With PBEsol, we obtain for Cl on an interstitial site at the 1/2⟨111⟩ dislocation of screw character in Ta (#229) (Burgers vector b = 1/2⟨111⟩, ξ = ⟨111⟩, linear defect density of 1 per 8.5 Å) a nearest-neighbor distance of Cl in the bulk of 2.21 Å and a Löwdin partial charge of Cl in bulk material of 0.56 e.